DFT results

In the lab, unstrained CuAlS2 (chalcopyrite, I-42d) shows a refractive index of 2.4. r2SCAN+D3(BJ)-ATM predicts that CuAlS2 (P63/mmc) (-1.2% uniaxial strain along [11-20]) has a min. optical phonon freq. at Γ (imag. as negative) of 22.71 cm-1, a one-third of the trace of the high-frequency dielectric tensor of 6.359 and a mean long-wavelength refractive index of 2.522. optB88-vdW gives Na7TaO6 (R3) a volume of 13.3 Å^3/atom. GGA-PBEsol predicts that HfIrSn (F-43m) has an electrical resistivity at 300 K of 59.7 μΩ-cm. PET-OMat-S (machine-learned potential) gives ZrPt2Ag (I4/mmm) a bulk modulus B of 179 GPa. GGA-PBEsol predicts that KBiO2 (C2/c) (remark: without LO-TO splitting) has a highest Γ-point phonon frequency of 512 cm-1. r2SCAN+rVV10 predicts that In2GaF5 (I4mm) (+1% strain applied along the [110] axis) has an average lateral strain of -0.396 %. PET-OMAD-S (machine-learned potential) gives MgAg2SiSe4 (Pmn2_1) a heat of formation of -0.48 eV atom⁻¹. HSE gives BaIrSnO6 (P312) (remark: not the ground state) a magnetic moment of 0.33 μB per atom. As measured, Ga0.2In0.8As (alloy, F-43m) has a band gap of 0.51 eV (film, 300 K, direct, epitaxial single crystal on (100) GaAs, n = 1e17 to 1e18 cm-3, electroreflectance). HSE12s predicts that In4GaAs5 (Imm2) (-1% strain applied along the [100] axis) has a calculated Eg^dir of 0.558 eV. GGA-PBEsol predicts that LaNiGe (I4_1md) has a bulk modulus B of 98 GPa. LDA gives Hf4Se4TeS3 (P3m1) a calculated band gap Eg of 0.24 eV. DD-PBE0 gives BiSeO (I4/mmm) a calculated band gap Eg of 0.81 eV.